Calculated properties

[DD-PBE0 on HSE06 geometries] 4H-SiC, vacancy-F pair (V_Si–Fᵢ), 4H polytype, charge -1, spin 1, on the hexagonal site of Si, about Cs symmetry, nucleus: C with 4 Si at 1.87 to 1.90 Å, 2.89 Å from the atom with the most spin, mean of 2 alike: isotropic ¹³C hyperfine coupling constant = 7.34 MHz, dipolar ¹³C hyperfine coupling constant T (A∥ = a_iso + 2T) = 1.49 MHz, local spin population from Voronoi analysis = 0.027 electrons
[DD-PBE0 on HSE06 geometries] C in Fd3̄m, substitutional F (F_C), charge -1, spin 1, about C3v symmetry, nucleus: C with 4 C at 1.48 to 1.56 Å, 1.48 Å from the atom with the most spin, mean of 6 alike: isotropic ¹³C hyperfine coupling constant = -9.84 MHz, dipolar ¹³C hyperfine coupling constant T (A∥ = a_iso + 2T) = 0.66 MHz, local spin population from Voronoi analysis = -0.003 electrons